Calculated properties

- orthorhombic Cs2Pd3Se4 (Fmmm): r²SCAN+rVV10 compression modulus 26 GPa
- cubic Sr11Ga4Sn3 (Fm-3m): PBEsol shear modulus μ 18 GPa, elastic modulus (E) 44 GPa